First-principles data

Calculations on Na₃Pm₂AcS₆ (C2/m) with r2SCAN+rVV10 yield an electron effective mass m* of 0.56 mₑ.